First-principles data

| Crystal | Symmetry | System | Method | Remark | Result |
|---|---|---|---|---|---|
| Mo_3 supported on hydroxylated α-Al$_2$O$_3$ (0001) with 15.3 bridging OH/nm² | - | most stable configuration found, no reaction with the surface | DFT-PBEsol | the same calculation in r2SCAN+rVV10 missed its lab check; rests on an intact structure that is metastable against reacting with the surface | island binding energy per atom with respect to well-separated adatoms (> 0 if bound) 2.76 eV; dissociation energy for loss of one atom as an isolated adatom 3.31 eV |
| MoSi$_2$ | I4/mmm | - | PBEsol + defect scattering theory | not checked against measurements; this defect holds the excess only above a site fraction of about 3e-09 at 400 °C; only the initial slope, as a whole at.% may add far less; may not be converged with the cell's size; it's magnetic in only some functionals | off-stoichiometry residual resistivity coefficient per at.% Mo excess, for Mo atoms occupying Si sites at low defect concentration 70.2 uOhm cm |
| amorphous SiO$_2$ with 4.1 OH/nm² | - | band of the O-H stretch of weakly hydrogen-bonded OH bonded to Si (one mode per cell), supercell cross-section 1.5 nm² | r2SCAN+rVV10 | such values missed their lab check in r2SCAN+rVV10; one small patch, and a learned potential made the glass | harmonic wavenumber 3748 cm⁻¹; harmonic freq. (deuterated, H → D) 2729 cm⁻¹ |
| amorphous HfO$_2$ with 6.7 OH/nm² | - | tetrakis(ethylmethylamido)hafnium adsorbed, simulation cell cross-section 1.19 nm² | ωB97M-V//r2SCAN+rVV10 | not checked against measurements; a lower, reacted state exists; crowded by its periodic images; includes a rearrangement of the surface; one patch of a glass that a learned potential made | molecular adsorption energy, E(surface + molecule) − E(surface) − E(molecule) -2.36 eV |
| Ta-terminated rock-salt TaN(111)/fcc Rh(111) interface | - | sequence from the lowest layer up, 3:4 near-coincidence of surface cells, strains within 0.1%, 30° rotation between one crystal's close-packed rows and the next's | r2SCAN + Landauer transport | this method missed its lab check on sharp joins of pure metals; an idealized interface; it has moments that may be an artifact | specific resistance 1.00 fΩ m²; mean electron reflection coefficient for incidence from the bottom TaN layer 61.2 %; average probability that an electron coming from the upper Rh is reflected 70.3 %; ballistic Landauer conductance per unit area 0.6540 ×10¹⁵ S/m² |
| polar orthorhombic (Pca21) ZrO2 with La on 6.25% of the cation sites and compensating vacancies on 1.56% of the O sites | - | (001) film at +2% biaxial strain, one quasi-random Zr30La2O63 cell | r2SCAN+rVV10 | not checked against measurements | mean static k value at fixed strain 28.7; static dielectric constant normal to the film at fixed strain 30.8; ⟨ε$_∞$⟩ 4.99; long-axis (a) static dielectric constant, strain-clamped 23.5; static dielectric constant along b at fixed strain 31.8; static dielectric constant along the polar c axis at fixed strain 30.8 |
| amorphous indium gallium oxide with an atomic In:Ga ratio of 3:1 | - | O atom (bonded to 2 In and 1 Ga; 3.21 Å from the defect) at an O vacancy (charge +2; the missing O was bonded to 2 In and 1 Ga; nearest metals In at 2.1 Å, Ga at 2.4 Å, In at 2.8 Å, In at 3.1 Å and In at 3.5 Å) | DFT-r2SCAN | such values missed their lab check; a learned potential made the glass; includes a lasting rearrangement of the glass | oxygen-17 quadrupolar coupling C_Q 5.73 MHz; quadrupole asymmetry parameter η 0.18 |
| aqueous [Ni(H3SiO4)2(H2O)4] | - | octahedral, triplet, ligand bound by 1 O and 1 OH, protonated at O ×5 and coordinated O; ligand, in any protonation state: silicate | B3LYP-D4/C-PCM with 12 explicit outer waters | - | average distance from nickel to the oxygen donor atoms of the ligand 2.062 Å; mean bond length from Ni to the ligand's OH 2.119 Å; mean bond length ⟨Ni–O$_w$⟩ 2.124 Å; number of hydrogen bonds accepted from the solute by outer-shell water molecules 10; n$_{HB}$ accepted from outer-shell waters 9 |
| Ge | Fd-3m | substitutional C on the Ge site at the 90° Shockley partial dislocation, Burgers vector 1/6⟨112⟩, line along ⟨110⟩, glide plane (111), core structure: glide set, with the double-period reconstruction, one defect per 16.1 Å of line | HSE06 on r2SCAN geometries | not checked against measurements; an electronic state is unsure | thermodynamically stable defect charge state at the core, midgap Fermi level 0.00 e; stable q (bulk site, E$_F$ − E$_V$ = E$_g$/2) 0.00 e |
| orthorhombic (Pca2_1) Hf$_{0.5}$Zr$_{0.5}$O$_2$(111) ferroelectric capacitor with Ru(0001) electrodes at zero bias | - | 6 cation layers, ordered alloy, hcp Ru strained to match the film, abrupt interfaces, single domain, polarization referenced to cubic fluorite | r2SCAN+rVV10 | not checked against measurements | out-of-plane polarization P$_z$ of the film's central structure, evaluated at zero field with cubic fluorite as the reference 34.7 μC cm⁻²; electric displacement at the centre of the film 35.4 μC cm⁻²; out-of-plane strain ε$_{zz}$ in the middle of the film (vs. bulk at the same in-plane lattice constants) 0.0 %; mean out-of-plane polar cation–anion displacement δ$_z$ in the bulk crystal 0.17 Å |
| gaseous MoCp(CO)3 | - | - | ωB97X-D3(BJ) | - | magnitude of the dipole moment 3.56 D |
| β-Si3N4(0001) with 6.0 OH and 6.0 NH per nm², carrying the product of O-H* + MoO2(acac)2 → O-MoO2(acac)* + Hacac | - | reaction MoO2(acac)* + H2 → MoHO2* + Hacac, 1.50 nm² cell, gas at 10 Pa | transition-state theory on ωB97M-V//r2SCAN+rVV10 | not checked against measurements; the slab has a lower form | base-10 logarithm of the per-site net rate in s⁻¹ at 150 °C, assuming no competing reactions -14.4; base-10 logarithm of the per-site net rate in s⁻¹ at 250 °C, assuming no competing reactions -11.2; base-10 logarithm of the per-site net rate in s⁻¹ at 350 °C, assuming no competing reactions -9.0; base-10 logarithm of the per-site net rate in s⁻¹ at 450 °C, assuming no competing reactions -7.4 |
| formation of B* and N* from BN* on a γ-TiAl(110) slab terminated by its Al layer | - | - | harmonic transition-state theory on optB88-vdW//rev-vdW-DF2 | the same calculation in rev-vdW-DF2 missed its lab check on barriers | log10 of the rate constant of the forward reaction in s⁻¹ at 200 °C 5.3; log10 of the rate constant of the forward reaction in s⁻¹ at 300 °C 6.7; log10 of the rate constant of the forward reaction in s⁻¹ at 400 °C 7.7; log10 of the reverse reaction rate per site in s⁻¹ at unit coverages and 300 °C 4.8 |
| gaseous RuCl(CO) | - | name: carbonylchlororuthenium | CCSD(T)//ωB97X-D3(BJ) | not checked against measurements; a ground state's spin is unsure | vertical IP 9.39 eV; adiabatic ionization energy 8.63 eV; vertical electron affinity 2.30 eV; adiabatic electron affinity 2.53 eV |
| the reaction Mo(N(CH3)2)4* → Mo(N(CH3)2)3* + N(CH3)2* on Mo(110) precovered with 3.4 N(CH3)2 per nm² | - | 1.75 nm² cell | optB88-vdW//rev-vdW-DF2 | the same calculation in rev-vdW-DF2 missed its lab check on clean surfaces' barriers | activation barrier relative to the adsorbed reactant 0.37 eV; E$_{TS}$ − E(gas-phase reactant) -0.55 eV; difference in gas-referenced transition-state energy between the covered and clean surfaces (covered − clean) 3.39 eV |
| ordered Hf$_{0.5}$Zr$_{0.5}$O$_2$ | Pc | gallium dopant on a hafnium site (GaHf), polar orthorhombic phase, Hf and Zr in alternate (001) planes, charge -2, spin 1/2, about C1 symmetry, nucleus: O with 1 Ga at 1.99 Å and 2 Zr at 2.01 to 2.13 Å, 1.99 Å from the atom with the most spin | DFT-HSE06 | this charge is never the stable one | ¹⁷O isotropic hyperfine coupling constant -37.0 MHz; uniaxial hyperfine constant b of the oxygen-17 nucleus (A∥ = a + 2b) -4.78 MHz; ¹⁷O nuclear quadrupole coupling e²Qq/h -2.51 MHz; η 0.74; local spin population from Voronoi analysis 0.034 electrons; local s-channel spin population (PAW-sphere projection) 0.004 electrons |